Computed values

Compound & Symmetry & Functional & Birefringence & Refractive index \\
\hline
InAl(BO3)2 & R-3, No. 148 & HSE06, of the electrons alone, at long wavelengths & 0.083 & 1.785 \\